Computed values

With optB86b-vdW, we obtain for Ge1 O8 Pb2 Si1 (Cmm2) a heat of formation of -1.6 eV per atom.

With DFT-PBE, we obtain for Pd1 Si4 Ti1 Zr2 (Pm) a unit-cell parameter a of 5.078 Å, a b-axis lattice constant of 3.726 Å, a unit-cell edge length c of 7.077 Å, a volumetric mass density of 5.568 g/cm³, a mean nearest-neighbour distance of 2.525 Å and a β angle of the conventional unit cell of 90.07 °.

Calculations on Ba2 O6 Ti1 Zr1 (Fm-3m) with DFT-PBE yield an electron band mass of 0.61 m0.

With DFT-PBEsol, we obtain for a two-dimensional structure of Nb1 Te4 W1 (uniaxial strain of +2% parallel to the shortest primitive vector) a work function of 5.0 eV.

Calculations on Cs2 Nb1 O6 Ta1 (Fm-3m) with HSE06@PBE yield a calculated smallest direct gap of 3.269 eV.

With PET-OMAD-S (machine-learned potential), we obtain for Ag1 Bi2 Mg4 Sb3 (Pm) a bulk modulus B_0 of 39 GPa.

Calculations on half-Heusler ZrPdSn (+1.5% isotropic strain within the (111) plane) with GW (G0W0 from PBE) yield a calculated energy band gap of 0.5 eV.

Calculations on O1 Sn1 (Pmn21) (-1% isotropic strain within the (010) plane) with rVV10 yield an electron band mass of 0.33 m0.

With MACE-MPA-0 (machine-learned potential), we obtain for F4 Hg1 Mn1 (P-43m) a cell volume per atom of 19 Å3/atom.

Calculations on Cd1 K4 P2 (R-3m) (+0.8% uniaxial deformation along [11-20]) with DFT-PBEsol yield a lowest optical phonon frequency at Γ (imaginary shown as negative) of 51.54 cm-1.

Calculations on Mn2 O5 Sr2 (P4/mmm) (input structure in space group P4/mmm) with SCAN (remark: not the ground state; doubtful: it includes the strain energy of another functional's geometry) yield a relative energy E_rel (reference: Pbam structure) of 46.25 meV/atom.

Calculations on Al2 As1 Sb1 (P3m1) (ε = +2% along [1-100], all other strain components zero) with PET-OMAD-S+D3(BJ) (machine-learned potential) yield a lowest optical phonon frequency at Γ (imaginary shown as negative) of 40.10 cm-1.